{"compound": "GdBCO (Ba₂GdCu₃O₇)", "method": "r²SCAN", "ρ_calc [g cm⁻³]": 7.02, "energy relative to competing phases [meV per atom]": 6, "energy of cohesion [eV per atom]": 5.08, "electronic DOS g(EF) [per eV per atom]": 0.20}